Calculated properties

## (101) face of α-cristobalite (SiO2) bearing 4.9 single silanols (≡Si–OH) per square nanometre, reaction O-In(NMe2)2* + NH3 → O-In(NH2)(NMe2)* + HNMe2 (co-reactant's ligand exchange; following O-H* + In(NMe2)3 → O-In(NMe2)2* + HNMe2; the grafted In is bonded to one O and one OH of the surface), computational cell spanning 1.63 nm^2
HSE06-D3(BJ)//r²SCAN+rVV10 with a CCSD(T) cluster correction results
remark: r2SCAN+rVV10 missed its lab check on barriers; a barrierless path may exist; a higher saddle may lie on the way; a lower path may exist; the saddle covers only a later part of the step; the starting surface has a lower form
activation barrier (from the adsorbed state): 0.42 eV
transition-state energy (relative to the separated reactants): -0.42 eV

## F-covered Ge(111), reaction H(g) + F* → HF(g) (abstraction by a radical) at a surface Ge atom, 1.25 nm² cell
RPBE//r²SCAN+rVV10 results
remark: r2SCAN+rVV10 missed its lab check on barriers
activation barrier (from the adsorbed state): 0.26 eV
transition-state energy (relative to the separated reactants): 0.28 eV
reverse barrier (from the adsorbed products): 1.95 eV
overall barrier (largest rise from any state to a later one, desorption included): 0.28 eV

## bare Re(0001), reaction TiCl4 → TiCl3* + Cl* (dissociative adsorption), 1.05 nm² cell
r²SCAN+rVV10 results
remark: this method missed its lab check on barriers; a higher saddle may lie on the way; other bonds change too; the saddle covers only a later part of the step
activation barrier (from the adsorbed state): 0.40 eV
transition-state energy (relative to the separated reactants): -2.77 eV

## clean AlN(000-1)-2×2 with Al adatoms, reaction C3H8(g) → CH(CH3)2* + H* (dissociative adsorption; CH(CH3)2 goes to the Al adatom and H to the N rest atom) at an adatom and the nearest rest atom (bare Al and bare N), 1.00 nm² cell
HSE06-D3(BJ)//r²SCAN+rVV10 results
remark: r2SCAN+rVV10 missed its lab check on barriers
activation barrier (from the adsorbed state): 1.13 eV
transition-state energy (relative to the separated reactants): 0.36 eV
reverse barrier: 2.85 eV